bare molybdenum(110), reaction MoCp2H2 → MoH(C5H5)2* + H* (MoCp2H2 = bis(cyclopentadienyl)dihydridomolybdenum) at a full inhibitor layer of bis(dimethylamino)dimethylsilane (bound by SiMe2(NMe2)2 → SiC6H17N2* + ½ H2; 2.0 per nm²), lateral cell area: 1.54 nm² by rev-vdW-DF2//r²SCAN+rVV10 (remark: not checked against measurements; other bonds change too; the inhibitors move aside, over an unknown barrier) => reaction energy (from the separated reactants to the adsorbed products) -1.17 eV
CHC* + O* -> C2* + OH* on Ru (10-11) by rev-vdW-DF2 (remark: not checked against measurements) => reaction energy (each species adsorbed separately) 1.00 eV